At the DD-PBE0 on HSE06 geometries level, La replacing Hf adjacent to La replacing Hf (LaHf–LaHf) in baddeleyite-type HfO2 (charge -1, spin 1/2, about C1 symmetry, nucleus: O with 2 Hf at 2.08 to 2.12 Å and 2 La at 2.38 to 2.39 Å, 2.52 Å from the atom with the most spin) (remark: this charge is never the stable one) shows an isotropic hyperfine parameter a for ¹⁷O of -5.90 MHz, a uniaxial hyperfine constant b of the oxygen-17 nucleus (A∥ = a + 2b) of -8.36 MHz and an atomic spin population (Voronoi partitioning) of 0.045 electrons. At the r2SCAN meta-GGA level, oxygen interstitial defect in a-Ga-Zn-O, Ga/Zn = 5/1 (at a site where it rests at charge 0 as a peroxide ion, with O bonded to Ga at 1.90 Å, Ga at 2.23 Å, Zn at 2.36 Å, and O bonded to Ga at 1.96 Å, Ga at 2.08 Å, Fermi level at the conduction band minimum, against ½O2) (remark: a learned potential made the glass; not checked against measurements, and a related check on crystals missed; one site in one model; a lower form exists) shows a ΔE_f (charge -2) of -2.08 eV. At the RPBE//r²SCAN+rVV10 level, the reaction 1/2 H2(g) → H(surface) on initially bare GaN(10-10), after adsorbing 12.2 H per nm² (0.99 nm² cell) (remark: not checked against measurements) shows an average reaction energy from zero to this coverage of -0.76 eV and an avg. reaction energy, initial coverage 8.1 nm⁻², final coverage as stated of -0.70 eV. At the harmonic transition-state theory on optB88-vdW//rev-vdW-DF2 level, the Langmuir–Hinshelwood step cyclo[CH(O)CHCHCHCHCH](a) + O(a) → cyclo[CCHCHCH(O)CHCH](a) + OH(a) over Ir(100) (remark: the same calculation in rev-vdW-DF2 missed its lab check on barriers; the barrier may be too low, as DFT didn't follow the whole path; a lower minimum lies just before the saddle) shows a log10 of the forward rate constant in s⁻¹ at 200 °C, per site at unit coverages of 0.1, a log10 of the forward rate constant in s⁻¹ at 300 °C, per site at unit coverages of 2.3 and a log10 of the forward rate constant in s⁻¹ at 400 °C, per site at unit coverages of 3.9. According to DFT (PBEsol), the band of the bend of OH bonded to Zn (one mode per cell) at the reacting site before the step Zn-O-H* + Hf(NMe2)4 → Zn-O-Hf(NMe2)3* + HNMe2 (earlier: ZnMe2 binds at O-H and loses Me as CH4, then H2O replaces the grafted group's Me with OH, releasing CH4) on α-cristobalite SiO2(101) surface with 4.9 single silanol groups per nm² (1.6 nm² cell) (remark: not checked against measurements) has an IR band intensity per simulation cell (electric field along the surface normal) of 16 km/mol. According to RPBE on r²SCAN geometries, Pd_i migration in ZrB2 (P6/mmm) (remark: not checked against measurements; may not be converged with the cell's size) has a dissolution energy of Pd at the rate-limiting saddle point (reference: bulk palladium) of 10.73 eV. According to binary-encounter-Bethe (BEB) theory on Hartree-Fock orbitals with an ωB97M-V threshold, gaseous AsH2(SiMe3) (name: (trimethylsilyl)arsine) (remark: this method missed its lab check) has a peak total electron-impact ionisation cross-section of 16.8 Å². At the r²SCAN+rVV10 level, the band of the antisymmetric Si-C stretch of C bonded to four Si (mixed with the rock of SiH3 bonded to Si; rock of SiH2 bonded to C and Si; the lower in wavenumber of 2 such; one mode per cell) at the reacting site after the step Si2H6(g) → Si2H5* + H* (at the two atoms of one dimer (bare Si and bare C)) on clean 2×1-reconstructed Si(001) surface (2.4 nm² cell) (remark: not checked against measurements; the product may have lower forms; less sure, as it couples to atoms that were held) shows an IR band intensity per simulation cell (electric field along the surface normal) of 0.0 km/mol. According to r2SCAN meta-GGA, NiGe (Pnma) (MnP-type structure, axes b < a < c, in tension along [010], other stresses relaxed) has a lateral strain ε_lat normal to the plane containing the load axis and [100] at 11.2% longitudinal tensile strain of -2.8 %, a lateral strain ε_lat normal to the plane containing the load axis and [100] at 11.9% longitudinal tensile strain of -3.0 %, a lateral strain ε_lat normal to the plane containing the load axis and [100] at 12.2% longitudinal tensile strain of -2.2 % and a lateral strain ε_lat normal to the plane containing the load axis and [100] at 12.5% longitudinal tensile strain of 3.5 %. At the r2SCAN meta-GGA level, an O atom (bonded to 1 In, 1 Ga and 1 Zn; 3.11 Å from the defect) at interstitial H (charge -1; as H on metal; nearest metals Zn at 1.6 Å, Zn at 1.7 Å, Ga at 3.0 Å, Ga at 3.1 Å and Zn at 3.6 Å) in a-In–Ga–Zn–O with cation ratio In:Ga:Zn = 1:1:4 (remark: such values missed their lab check; a learned potential made the glass; usually not the lowest form at this charge) shows a ¹⁷O quadrupolar coupling constant C_Q of 5.70 MHz and an asymmetry parameter η of the electric field gradient tensor of 0.52. According to r2SCAN meta-GGA, an N-decorated O vacancy near the Al2O3 interface on the Ga-terminated GaAs(001) surface (0.1 Å into the amorphous Al2O3 from interface 1, the upper cation-terminated (001) face of GaAs against Al2O3) (remark: one site in one model; includes a wider rearrangement of the stack; a lower structure may be missing; not checked against measurements) has a binding energy with respect to free atomic nitrogen (positive if favorable) for a Fermi level at the GaAs valence band edge of 3.22 eV, a binding energy with respect to free atomic nitrogen for a mid-gap Fermi level in GaAs (positive means favourable) of 4.50 eV and an E_b vs. free N atom (E_F = E_c of GaAs, > 0 if bound) of 5.78 eV. According to DFT-LDA, Pca2₁ ZrO2 with 12.5% Ce on the cation sites ((111) film at +2% biaxial strain, one quasi-random Zr28Ce4O64 cell, uniform polarization reversal with oxygen crossing the cation planes, through Pbcm) (remark: not checked against measurements) has a ferroelectric switching energy barrier of 150.7 meV per formula unit, an energy offset of the reversed-polarization state from the starting state, without dopant migration of -6.9 meV per formula unit and a ferroelectric polarization P_s along c, half of the total reversal 2P_s of 75.1 μC cm⁻². At the r²SCAN+rVV10 level, SiH2(NEt2)2 adsorbed on bare InP(110) (coverage 0.51 per nm², intact) shows a shortest adsorbate–surface N–In distance of 2.41 Å, a largest Δd(Si-N) on adsorption of 0.088 Å, a largest Δd(C-N) on adsorption of 0.033 Å and a largest Δd(Si-H) on adsorption of -0.017 Å. At the RPBE + harmonic transition-state theory on rescaled r²SCAN geometries and vibrations level, an additional O atom in a-Ti42Si8N50 (mean over cells, no tunneling) (remark: not checked against measurements; the glass itself settled at a site, which makes this unsure; a saddle's energy may be too low, if the glass itself settled; a most stable site has a host atom moved to another place, and a lower one may have been missed; for H in metallic glasses such barriers are mostly above the measured ones; a learned potential made the glass; may be off by several orders of magnitude) shows a decimal logarithm of diffusivity D in m²·s⁻¹ at T = 25 °C of -55.7, a decimal logarithm of diffusivity D in m²·s⁻¹ at T = 100 °C of -45.8 and a decimal logarithm of diffusivity D in m²·s⁻¹ at T = 400 °C of -28.3. At the PBEsol ΔSCF on r²SCAN+rVV10 geometries level, a C atom (bonded to H, O and C, and to Co of the surface) of intact adsorbed butanal on pristine cobalt (0001) substrate (coverage 1.19 per nm²) (remark: its lab check passed, but had no case like this) shows a C 1s binding energy (referenced to the Fermi level, calibrated to one measured line) of 284.90 eV. At the r2SCAN meta-GGA level, O on As's site next to Si on Al's site in zinc-blende AlAs (F-43m) (charge 0, C3v symmetry, local vibrational mode: the 8th highest of 8, 2-fold degenerate, in a phonon gap) (remark: its lab check passed, but had no case like this) shows a harmonic frequency ω of 236 cm^-1 and a ¹⁸O-labelled mode wavenumber in the harmonic approximation (label replacing the ¹⁶O of the defect) of 234 cm^-1. According to ωB97M-V//ωB97X-D3(BJ), the gas-phase protolysis Mo(N(CH3)2)4 + (CH3)2NNH2 → Mo(CH3N(CH3)NH)(N(CH3)2)3 + HN(CH3)2 has a ratio of the Eckart tunneling-corrected to the uncorrected rate constant for the highest TS at 100 °C of 2.7, a ratio of the Eckart tunneling-corrected to the uncorrected rate constant for the highest TS at 200 °C of 1.8, a ratio of the Eckart tunneling-corrected to the uncorrected rate constant for the highest TS at 300 °C of 1.5 and a ratio of the Eckart tunneling-corrected to the uncorrected rate constant for the highest TS at 400 °C of 1.3. According to TASK on r²SCAN geometries, Zn2SnO4 (P4122) with Hf on 3.12% of the Zn sites (7.7×10²⁰ cm⁻³) (periodic array of neutral dopants, site beside 6 O, at the undoped r2SCAN lattice, no spin-orbit coupling) (remark: the same calculation in HSE06 missed its lab check) has a rigid-band blue shift of the absorption edge of the undoped host at the same electron density of 1.284 eV, a rigid-band electron optical effective mass of the undoped host at equal carrier density of 0.487 m_e and an unscreened plasma energy of the undoped host in the rigid-band approximation at the same electron concentration of 2.09 eV. According to r²SCAN on HSE06 geometries, Ti replacing Hf adjacent to an interstitial H atom (Ti_Hf–H_i) in HfSiO4 (I4_1/amd) (charge 0, spin 1/2, about C1 symmetry, nucleus: O with 1 Si at 1.61 Å, 1 Ti at 2.03 Å and 1 Hf at 2.20 Å, 2.03 Å from the atom with the most spin) has a ¹⁷O quadrupolar coupling constant C_Q of 2.96 MHz and an atomic spin population (Voronoi partitioning) of 0.023 electrons. According to RPBE on r²SCAN geometries, Ca impurity in Ni2Si (Pnma) (rich limits set by the pure elements or spontaneous vacancies, ignoring other compounds) (remark: the same calculation in r2SCAN missed its lab check; this route is in doubt) has a Ni-rich equilibrium activation enthalpy of diffusion via V_Ni, with its most stable site as the zero of energy of 3.57 eV and an activation energy for Ni-vacancy-mediated diffusion at equilibrium under Si-rich conditions, referenced to the most stable site of 1.40 eV. At the LDA on r²SCAN+rVV10 geometries level, a short-circuited Ru(0001)/Hf0.5Zr0.5O2(111)/Ru(0001) capacitor with a polar Pca2_1 film (6 cation planes thick, ordered alloy, hcp Ru strained to fit the film, abrupt single-domain model, polarization counted from cubic fluorite, with Hf in place of all the outermost cations at its top interface, at the bottom electrode) (remark: the same calculation in r2SCAN+rVV10 missed its lab check; includes any change in the interface's bonding) shows a change in electron barrier height on polarisation reversal (pointing away from the electrode minus towards it) of -0.20 eV. According to PBEsol on rescaled r²SCAN geometries, (01-12) cleavage of TaN (P-6m2) (WC-type structure, cut between atomic planes 0.42 Å apart, with N outermost on one side and Ta on the other) (remark: not checked against measurements) has a relaxed work of separation W_sep in the 1×1 surface cell (both surfaces combined) of 6.95 J m-2, an unrelaxed work of separation (both surfaces combined) of 8.91 J m-2 and an ideal cleavage strength (rigid separation, estimated at the opening where the r2SCAN stress peaks) of 71.6 GPa. According to HSE06 hybrid DFT, a Ge vacancy near the interface of SiO2 on Si0.75Ge0.25(110) strained to Si (2.8 Å into the Si0.75Ge0.25 from interface 1, at a site bonded to 4 Si) (remark: one site in one model; one charge is only metastable; the defect moves or rebonds away from this site; includes a wider rearrangement of the stack; not converged with the cell's size; this method missed its lab check; includes rebonding) has a ΔQ (+2/0) of 24.3 amu^½ Å. According to rev-vdW-DF2, Cl adatom on free-standing monolayer 2H-WTe2 (remark: such values missed their lab check) has an ε(+1/0) − E_v of -0.04 eV, an E_c − ε(+1/0) of 1.13 eV, a position of the +1/0 defect transition level relative to E_vac of -4.93 eV, an ε(0/-1) − E_v of 0.36 eV, an E_c − ε(0/-1) of 0.73 eV and a position of the 0/-1 defect transition level relative to E_vac of -4.53 eV.